gas-phase dissociative ionization e⁻ + GaH(OMe)2 → GaH(OMe)⁺ + OCH3 + 2 e⁻ / ωB97M-V//ωB97X-D3(BJ) (remark: not checked against measurements) / thermochemical threshold energy at 0 K 10.86 eV
the gas-phase dissociative electron attachment e⁻ + GeH2I → GeH2⁻ + I / CCSD(T)//ωB97X-D3(BJ) (remark: not checked against measurements) / thermochemical threshold energy at 0 K 0.69 eV
gas-phase ion-pair production with cation rearrangement (e⁻ + SnCl₃(NiPr₂) → SnCl₃⁻ + NiPr₂⁺ + e⁻) / r2SCAN-D4//ωB97X-D3(BJ) (remark: not checked against measurements) / thermochemical threshold energy at 0 K 3.48 eV
gas-phase dissociative ionization e⁻ + WOCl4(NCMe) → WOCl4⁺ + MeCN + 2 e⁻, NCMe: acetonitrile / B2GP-PLYP-D3(BJ)//ωB97X-D3(BJ) (remark: not checked against measurements) / thermochemical threshold energy at 0 K 11.10 eV
electron-impact polar dissociation of FeCl gas to Cl⁻ + Fe⁺ / ωB97M-V//ωB97X-D3(BJ) (remark: not checked against measurements; a ground state's spin is unsure) / thermochemical threshold energy at 0 K 7.82 eV
gas-phase ion-pair formation e⁻ + CF2=CFCH=CH2 → CH2CHCCF2⁺ + F⁻ + e⁻, parent molecule: 1,1,2-trifluoro-1,3-butadiene / CCSD(T)//ωB97X-D3(BJ) (remark: not checked against measurements) / thermochemical threshold energy at 0 K 10.13 eV
gas-phase dissociative electron attachment e⁻ + Sn(allyl)Me3 → SnMe3⁻ + allyl / ωB97M-V//ωB97X-D3(BJ) (remark: not checked against measurements) / thermochemical threshold energy at 0 K 0.78 eV
dissociative electron capture by gaseous GaCl₂(NH₂) to form the GaCl₂⁻ anion and neutral NH₂ / r2SCAN-D4//ωB97X-D3(BJ) (remark: not checked against measurements) / thermochemical threshold energy at 0 K 0.52 eV
the gas-phase dissociative electron attachment e⁻ + MoO2Cl2(AsH3) → MoOCl2(AsH3)⁻ + O / ωB97M-V//ωB97X-D3(BJ) (remark: not checked against measurements) / thermochemical threshold energy at 0 K 3.38 eV
the gas-phase dissociative ionization e⁻ + TaCl4(dmp) → TaCl3(dmp) + Cl⁺ + 2 e⁻, dmp: 3-dimethylaminopropyl / ωB97M-V//ωB97X-D3(BJ) (remark: not checked against measurements) / thermochemical threshold energy at 0 K 16.71 eV
gas-phase dissociative electron attachment e⁻ + V(O)Me → VMe⁻ + O / CCSD(T)//ωB97X-D3(BJ) (remark: not checked against measurements; some of this molecule's thresholds have a large triples correction) / thermochemical threshold energy at 0 K 5.95 eV
the gas-phase dissociative electron attachment e⁻ + GeCl(OEt) → Ge(OEt)⁻ + Cl / B2GP-PLYP-D3(BJ)//ωB97X-D3(BJ) (remark: not checked against measurements) / thermochemical threshold energy at 0 K 3.67 eV